Calculated properties

- Ti$_{2}$NbMo$_{5}$ (I4/mmm), neutral molybdenum-on-niobium antisite defect, cell size N$_{atoms}$ = 32: SOGGA11 density of states within about 0.4 eV of the Fermi level 0.960 states/eV per atom
- HfZr$_{2}$TaS$_{8}$ (C2/m), substitutional bismuth on the sulfur site (site 3 of 4), substitution level 1/16: r2SCAN+D3(BJ) density of states within about 0.4 eV of the Fermi level 0.356 states/eV per atom
- Sr$_{3}$Mg$_{2}$In$_{9}$ (C2/m): SG4 density of states within about 0.4 eV of the Fermi level 0.396 states/eV per atom
- Hf$_{3}$AuCu$_{2}$Zn$_{3}$ (P31m): r2SCAN density of states within about 0.4 eV of the Fermi level 0.536 states/eV per atom
- TaNb$_{14}$Rh (P4/mmm), neutral niobium vacancy (site 1 of 5), cell size N$_{atoms}$ = 32: SOGGA density of states within about 0.4 eV of the Fermi level 1.174 states/eV per atom
- Pt7Cu2 (P-31m), neutral B interstitial, 27-atom cell: HISS density of states within about 0.4 eV of the Fermi level 0.549 states/eV per atom
- delafossite PdCoO$_{2}$ (R$\bar{3}$m): HSE06 density of states within about 0.4 eV of the Fermi level 0.086 states/eV per atom
- A15 Nb3Sn (Pm-3n), Co substituting for Nb, 1 in 24: r2SCAN density of states within about 0.4 eV of the Fermi level 0.966 states/eV per atom